First-principles data

| Compound | Space group | Functional | Calculated bandgap [eV] | measured |
|---|---|---|---|---|
| AlSiP | R3m, No. 160 | evGW0 | 2.07 | - |
| Sr3Ga2O6 | R3 | HSE06 | 4.55 | - |
| C40 TaGe2 | - | r2SCAN | 0.00 | band gap = 0 eV (C40, a metal, no gap) |
| YPdAl4Ge2 | R-3m, No. 166 | r2SCAN | 0.00 | - |
| TaAl2 | Pnma, No. 62 | r2SCAN | 0.00 | - |
| Ba3Mo2O9 | R-3c, No. 167 | G0W0 with spin-orbit coupling | 4.77 | - |
| TiNiAu | I4mm, No. 107 | r2SCAN | 0.00 | - |
| Mn2FeGe3 | Cmmm, No. 65 | r2SCAN | 0.00 | - |
| TiSi2-type TiGe2 | - | r2SCAN | 0.00 | band gap = 0 eV (metallic, no gap) |
| MnAl3 | I4/mmm | r2SCAN | 0.00 | MnAl3 (phase not stated): band gap = 0 eV (metallic, no gap) |
| SrNi4Sn2 | I4/mcm, No. 140 | PBEsol | 0.00 | - |
| Ba2HfO4 | I4/mmm | DD-r²SCANH with spin-orbit coupling | 5.80 | - |